Formula; Symmetry; System; Theory; Remark; Result
monoclinic HfO₂; P2₁/c; Ni at the Hf position, charge -1, spin 1/2, about C1 symmetry, nucleus: O with 1 Ni at 2.02 Å and 3 Hf at 2.16 to 2.26 Å, 2.02 Å from the atom with the most spin; PBEsol on HSE06 geometries; the ground state is unsure; "isotropic ¹⁷O hyperfine constant A_iso -4.87 MHz; anisotropic part b of the ¹⁷O hyperfine interaction (A∥ = a_iso + 2b) 1.44 MHz; ¹⁷O NQCC -3.92 MHz; Voronoi atomic spin population ρ -0.007 electrons"
HfZrO4; Pc; interstitial O, polar orthorhombic phase, Hf and Zr in alternate (001) planes, charge -1, spin 1/2, about C1 symmetry, nucleus: O with 2 Hf at 2.06 to 2.15 Å and 1 Zr at 2.09 Å, 2.51 Å from the atom with the most spin; r²SCAN on HSE06 geometries; "this charge is never the stable one; in a test radical the isotropic part was over 25% off the all-electron value"; "isotropic ¹⁷O hyperfine constant A_iso -6.49 MHz; anisotropic part b of the ¹⁷O hyperfine interaction (A∥ = a_iso + 2b) -5.41 MHz"